First-principles data

1. α-cristobalite SiO₂(101) surface with 4.9 single silanol groups per nm², band of the O-H stretch of hydrogen-bonded OH bonded to Si (one mode per cell) at the reacting site before the step O-MoCl4* + BEt3 → O-MoEtCl3* + BEt2Cl (earlier: MoCl5 binds at O-H and loses Cl as HCl), computational cell 1.6 nm² in area: rev-vdW-DF2 (remark: not checked against measurements) infrared intensity I⊥ (per cell, field perpendicular to the surface plane) 85 km/mol